Q: What does RPBE give for O at the Σ11 (113)[1-10] symmetric tilt grain boundary in fcc Rh (number of solute atoms per unit GB area = 1.19 nm⁻²) (remark: the same calculation in r2SCAN missed its lab check)?
A: The segregation energy from its most stable site in bulk Rh (negative if bound) (most stable site) is -0.55 eV.

Q: What does DFT-PBEsol give for the point defect C_Hf in monoclinic hafnium(IV) oxide (charge q = 0, off-site relaxation of C, quasi-interstitial beside the vacant site)?
A: The on-site force constant of C (softest direction) is 21.5 eV/Å², the on-site force constant of C (intermediate direction) is 61.2 eV/Å² and the on-site force constant of C (stiffest direction) is 75.9 eV/Å².

Task: estimate the harmonic transition-state theory on r²SCAN+rVV10//rev-vdW-DF2 result for dissociation of adsorbed CHOH into adsorbed COH and an adsorbed H atom on Ni-terminated δ-Ni2Si(100) (axes b < a < c) (remark: the same calculation in rev-vdW-DF2 missed its lab check on barriers).
Answer: log10 of the forward rate constant in s⁻¹ (200 °C) 8.1, log10 of the forward rate constant in s⁻¹ (300 °C) 9.0, log10 of the forward rate constant in s⁻¹ (400 °C) 9.7 and log10 of the backward rate constant in s⁻¹ (300 °C, per site at unit coverages) 9.7

Task: estimate the PBEsol on r²SCAN geometries result for O on N's site (4.3 Å into the electrode from the electrode's outer plane; nearest its centre are O at 0.0 Å, Ti at 2.2 Å and Ti at 2.2 Å) in a stack of TiN(001)/a-HfO2/TiN(001) (+5.2 O/nm²) (remark: atoms' shifts narrowly missed their lab check; one small model of the interface; the stack has a lower, rebuilt form).
Answer: initial-state Ti 2p binding-energy shift caused by the defect (mean over 4 atoms 2.2 Å from the defect's centre, the lower in value of 2 sorts there) 0.02 eV, initial-state Ti 2p binding-energy shift caused by the defect (mean over 2 atoms 2.2 Å from the defect's centre, the higher in value of 2 sorts there) 0.15 eV and initial-state N 1s binding-energy shift caused by the defect (mean over 10 atoms 3.0 Å from the defect's centre) 0.06 eV